HISS run on F on O's site in amorphous InGaZnO4 (cooled at 3 K/ps), at an O site originally bonded to Zn at 2.02 Å, In at 2.07 Å, Zn at 2.10 Å, In at 2.12 Å (remark: a learned potential made the glass; not checked against measurements; one site in one model) finished: reaction energy for filling the oxygen vacancy with ½F2 (charge state 0 → +1, Fermi level at the CBM, negative if favorable) = -4.09 eV, reaction energy for filling the oxygen vacancy with ½F2 (charge state +2 → +1, Fermi level at the CBM, negative if favorable) = -5.19 eV